compound	space group	case	theory	remark	net magnetic moment μ [Bohr magnetons per atom]
CoRhNi$_{10}$	I4/mmm	-	mBEEF	-	0.86
Cd3FeGe2O8	Pmc21	-	PBE+U	-	0.29
MnRu$_2$PtNi$_4$	P4/mmm	using the MnCo$_2$PtNi$_4$ cell parameters	r2SCAN	doubtful	0.20
Yb$_2$NiPdSb$_2$	P$\bar{4}$m2	-	mBEEF	4f moments left out	0.00
Fe5Al3	Im-3m	-	PBEsol	-	0.55
NbZrTi$_2$O$_8$	P422	-	PBEsol	-	0.08
Pd$_3$Pt$_2$Fe$_3$	R$\bar{3}$m	-	r2SCAN	not the ground state	1.40
MnZnGa4O8	F-43m	+2% biaxial strain in the (111) plane, other dimensions held	PBEsol	-	0.36
Sn$_2$VTe$_4$	P$\bar{1}$	-	r2SCAN	-	0.00
trirutile Ta$_2$VO$_6$	-	+2% biaxial strain parallel to (100)	LDA+U	not the ground state	0.33
Sc$_3$CoAg$_2$	P4/mmm	-	TPSS	-	0.09
anti-ThCr2Si2-type Gd$_2$BiO$_2$	-	shear strain of +4.5% between the [100] and [001] directions	PBEsol	-	2.79